Simulation summary

RuCo2Ni (space group Cm), at 8 GPa by optPBE-vdW -> magnetic moment 0.58 μB per atom
Mo3V5 (space group No. 123), uniaxial strain ∥ [001]: -1.2% by r2SCAN meta-GGA -> volume 14.0 Å³ per atom
Ge5SSe2Te2 (space group No. 166) by r2SCAN meta-GGA (remark: doubtful: the gap is so narrow that the bands may be crossed or inverted) -> calculated band gap 0.10 eV
CoMn5 (space group No. 189), shear strain of +1.5% between the [0001] and [11-20] directions by DFT (PBEsol) -> density of states within about 0.2 eV of the Fermi level 1.231 states/eV per atom, energy relative to the unstrained cell 1.141 meV/atom, shear stress 2.357 GPa
TlBa2PCl2 (space group No. 187), uniaxial strain ∥ [1-100]: -2.25% by r2SCAN meta-GGA -> lattice constant a 4.435 Å, lattice constant c 11.98 Å, density 4.651 g/cm³, mean distance to the nearest neighbour 3.189 Å, shortest distance from P to its first shell of neighbours 3.144 Å, longest distance from P to its first shell of neighbours 3.155 Å
Ta5Mn2 (space group No. 139) by r2SCAN meta-GGA -> density 14.14 g/cm³, mean distance to the nearest neighbour 2.791 Å, lattice constant a 3.282 Å, lattice constant c 22.12 Å, mean distance from the Mn site to its 13 nearest neighbours 2.909 Å
CuLa4O7 (space group No. 12) by MACE-MPA-0 (machine-learned potential) -> volume 15.4 Å³ per atom
CdRh3La2 (space group No. 166) by r2SCAN meta-GGA -> formation energy -0.61 eV per atom
Sc4N2Te3 (space group Pnma), +3% uniaxial strain along [100] by GW (G₀W₀@PBE) -> calculated band gap 1.93 eV
Zn3Sn (space group No. 221), with the lattice vectors of SnNi3 by DFT (PBEsol) -> density of states within about 0.2 eV of the Fermi level 0.227 states/eV per atom, mean Fermi velocity 17.21 10⁵ m/s, shear modulus (Hill average) 72.37 GPa, Young's modulus (Hill average) 201.3 GPa, elastic constant C11 461.2 GPa, elastic constant C12 229.5 GPa
Al4Mo3 (space group No. 139) by SOGGA -> formation energy -0.17 eV per atom
BeGePSb (space group Cc) by PET-MAD-S 1.6 (machine-learned potential) -> lowest optical phonon at the zone centre (negative if imaginary) 94.10 cm⁻¹